{"formula": "TiCoSi", "sg": "P-62m", "xc": "r2SCAN", "formation energy [eV/atom]": -0.7}
{"formula": "ordered GeSe0.5S0.5", "sg": "R3m", "xc": "r2SCAN+rVV10", "formation energy [eV/atom]": -0.2}
{"formula": "LuCo5", "sg": "P6/mmm", "xc": "r2SCAN", "formation energy [eV/atom]": -0.1}
{"formula": "Th3RhIr2P3", "sg": "P63/mmc", "xc": "r2SCAN", "formation energy [eV/atom]": -1.4}
{"formula": "Na7NbSiSe8", "sg": "P21", "xc": "r2SCAN", "formation energy [eV/atom]": -1.1}
{"formula": "LiNiSbO4", "sg": "Imma", "xc": "r2SCAN+U", "formation energy [eV/atom]": -1.7}
{"formula": "Li8SnO6", "sg": "R-3", "xc": "r2SCAN", "formation energy [eV/atom]": -2.0}
{"formula": "Tl2SnS3", "sg": "C2/m", "xc": "r2SCAN+rVV10", "formation energy [eV/atom]": -0.5}